Formula; Case; Method; Remark; ⁹¹Zr isotropic hyperfine coupling constant [MHz]
monoclinic ZrO2; Cl–H complex (Cl_{O}–H_{i}), charge -1, spin 1/2, on the O site with 3 Zr at a mean 2.09 Å, about C1 symmetry, nucleus: Zr with 6 O at 2.04 to 2.38 Å, 1 H at 2.11 Å and 1 Cl at 2.73 Å, 3.56 Å from the atom with the most spin; PBEsol on HSE06 geometries; "hardly checked against measurements for such a metal; much of the isotropic part may be the PAW potential's error; the isotropic part is numerically unsure by about 3 MHz; the orbital term is left out, and may be large; the isotropic part lacks core polarization"; 4.49